Calculated properties

Bi$_{2}$La$_{3}$S (P$\bar{3}$m1, #164)
functional: HSE06
calculated band gap: 0.00 eV

(11$\bar{2}$0) Ti$_{2}$MgC surface (R$\bar{3}$m, #166), d$_{slab}$ = 6.1 Å
functional: r²SCAN
calculated band gap: 0.00 eV